Computed values

Nb2MgO6 (Pbcn), point defect Pm_Mg | r2SCAN with HSE06 band edges (remark: further charges may be stable) | number of unpaired spins in the +1 charge state (4f electrons not counted): 0.00 | number of unpaired spins in the 0 charge state (4f electrons not counted): 1
polar orthorhombic ZrO2, point defect Dy_Zr | r2SCAN with HSE06 band edges | number of unpaired spins in the +1 charge state (4f electrons not counted): 0.00 | number of unpaired spins in the 0 charge state (4f electrons not counted): 1 | number of unpaired spins in the -1 charge state (4f electrons not counted): 0.00
Ga2BaGe2O8 (P21/c), point defect Dy_Ba | r2SCAN with HSE06 band edges (remark: further charges may be stable) | number of unpaired spins in the +1 charge state (4f electrons not counted): 0.00 | number of unpaired spins in the 0 charge state (4f electrons not counted): 1
Pd3P2S8 (P-3m1), point defect Gd_Pd | r2SCAN+rVV10 with HSE06 band edges (remark: further charges may be stable) | number of unpaired spins in the +1 charge state (4f electrons not counted): 0.00 | number of unpaired spins in the 0 charge state (4f electrons not counted): 1
cordierite (Al₄Mg₂Si₅O₁₈), Sm substituting for Mg | r2SCAN with HSE06 band edges | number of unpaired spins in the +1 charge state (4f electrons not counted): 0.00 | number of unpaired spins in the 0 charge state (4f electrons not counted): 1
CuLiCO3 (P21/c), point defect Pm_Cu | r2SCAN with HSE06 band edges (remark: further charges may be stable) | number of unpaired spins in the +2 charge state (4f electrons not counted): 0.00 | number of unpaired spins in the +1 charge state (4f electrons not counted): 1 | number of unpaired spins in the 0 charge state (4f electrons not counted): 0.00
Tm6UO12 (R-3), interstitial Tm | r2SCAN with HSE06 band edges (remark: further charges may be stable) | number of unpaired spins in the +3 charge state (4f electrons not counted): 0.00 | number of unpaired spins in the +2 charge state (4f electrons not counted): 1
rhombohedral InF₃ (indium fluoride) (R3̄c), Sm substitutional on In | r2SCAN with HSE06 band edges | number of unpaired spins in the +1 charge state (4f electrons not counted): 1 | number of unpaired spins in the 0 charge state (4f electrons not counted): 0.00
TbErAg2Se4 (Cmm2), Tb vacancy | r2SCAN with HSE06 band edges (remark: further charges may be stable) | number of unpaired spins in the +1 charge state (4f electrons not counted): 0.00 | number of unpaired spins in the -2 charge state (4f electrons not counted): 1 | number of unpaired spins in the -3 charge state (4f electrons not counted): 0.00
rhombohedral LaOF, point defect Tb_La | r2SCAN with HSE06 band edges (remark: further charges may be stable) | number of unpaired spins in the +1 charge state (4f electrons not counted): 1 | number of unpaired spins in the 0 charge state (4f electrons not counted): 0.00 | number of unpaired spins in the -1 charge state (4f electrons not counted): 1
BeMgO2 (Pna21), point defect Tb_Mg | r2SCAN with HSE06 band edges (remark: further charges may be stable) | number of unpaired spins in the +1 charge state (4f electrons not counted): 0.00 | number of unpaired spins in the 0 charge state (4f electrons not counted): 1
rhombohedral SmOF, point defect Zr_Sm | r2SCAN with HSE06 band edges | number of unpaired spins in the +1 charge state (4f electrons not counted): 0.00 | number of unpaired spins in the 0 charge state (4f electrons not counted): 1 | number of unpaired spins in the -1 charge state (4f electrons not counted): 0.00